orthorhombic Ca2Si, Ca self-interstitial / r2SCAN with HSE06 band edges (remark: further charges may be stable) / (2+/+) charge transition level above the VBM 0.68 eV / (2+/+) charge transition level below the CBM 0.03 eV / (+/0) charge transition level above the VBM 0.70 eV / (+/0) charge transition level below the CBM 0.01 eV
Ba2ScSbO6 (Fm-3m), Sb on Sc's site / r2SCAN with HSE06 band edges (remark: further charges may be stable) / (2+/0) charge transition level above the VBM 2.96 eV / (2+/0) charge transition level below the CBM 2.39 eV
As2 Se3 (C2/m, No. 12), As-site Ge, 4i site at (0.3, 0, 0.86) / DD-RSH-CAM / (+/0) charge transition level above the VBM 0.50 eV / (+/0) charge transition level below the CBM 0.41 eV / (0/-) charge transition level above the VBM 0.51 eV / (0/-) charge transition level below the CBM 0.40 eV
Al1 O9 V3 (C2/c, No. 15), Al-site Si / hybrid DFT (HSE06) (remark: further charges may be stable) / (+/0) charge transition level above the VBM 3.16 eV / (+/0) charge transition level below the CBM 0.74 eV
Ca2Al2Sn2O9 (Pbcn), O vacancy, site 8d at 0.01 0.23 0.93 / hybrid DFT (HSE06) (remark: further charges may be stable) / (2+/0) charge transition level above the VBM 3.22 eV / (2+/0) charge transition level below the CBM 1.62 eV
Sb2TeSe2 (R3m), Te vacancy / r2SCAN+rVV10 with HSE06 band edges (remark: further charges may be stable) / (2+/0) charge transition level above the VBM 0.37 eV / (2+/0) charge transition level below the CBM 0.27 eV
chalcopyrite CdSnAs2 (I-42d, No. 122), Cd-on-Sn antisite defect / r2SCAN+rVV10 with HSE06 band edges (remark: further charges may be stable) / (-/2-) charge transition level above the VBM 0.15 eV / (-/2-) charge transition level below the CBM 0.13 eV
9R-BaSiO3, O-site C, crystallographic site 9e, x/a = 0.5, y/b = 0, z/c = 0 / r2SCAN with HSE06 band edges (remark: further charges may be stable) / (4+/2+) charge transition level above the VBM 1.71 eV / (4+/2+) charge transition level below the CBM 3.60 eV / (2+/0) charge transition level above the VBM 2.20 eV / (2+/0) charge transition level below the CBM 3.11 eV / (0/-) charge transition level above the VBM 2.90 eV / (0/-) charge transition level below the CBM 2.41 eV
C2 Ca1 N2 S2 (C2/c, No. 15), S-site P / hybrid DFT (HSE06) / (0/-) charge transition level above the VBM 2.22 eV / (0/-) charge transition level below the CBM 2.38 eV
BaNb2O6 (Pbam), Mo on Nb's site / r2SCAN with HSE06 band edges / (+/0) charge transition level above the VBM 3.15 eV / (+/0) charge transition level below the CBM 0.93 eV / (0/-) charge transition level above the VBM 3.28 eV / (0/-) charge transition level below the CBM 0.80 eV
BaMgO2 (P4/nmm), interstitial H / DD-RSH-CAM / (+/-) charge transition level above the VBM 4.26 eV / (+/-) charge transition level below the CBM 1.40 eV
Ge5 Si11 (P1, No. 1), Ge-site In, Wyckoff position 1a (0.49, 0.43, 0.69) / r2SCAN with HSE06 band edges / (0/-) charge transition level above the VBM 0.03 eV / (0/-) charge transition level below the CBM 1.05 eV
ordered inverse spinel Mg2TiO4, vacancy on the Ti sublattice / hybrid DFT (HSE06) (remark: further charges may be stable) / (4+/3+) charge transition level above the VBM 0.29 eV / (4+/3+) charge transition level below the CBM 4.94 eV / (3+/+) charge transition level above the VBM 0.51 eV / (3+/+) charge transition level below the CBM 4.72 eV / (+/0) charge transition level above the VBM 1.32 eV / (+/0) charge transition level below the CBM 3.91 eV
Cu2 Ge1 Hg1 S3 Se1 (Cm, No. 8), vacancy on the Cu sublattice / r2SCAN with HSE06 band edges / (0/-) charge transition level above the VBM 0.04 eV / (0/-) charge transition level below the CBM 0.90 eV
sodalite-type Mg4P6N12S, vacancy on the N sublattice / hybrid DFT (HSE06) / (-/2-) charge transition level above the VBM 6.28 eV / (-/2-) charge transition level below the CBM 0.07 eV
C4 Ca1 Mg3 O12 (R32, No. 155), Ca-site La / hybrid DFT (HSE06) / (+/-) charge transition level above the VBM 5.57 eV / (+/-) charge transition level below the CBM 1.46 eV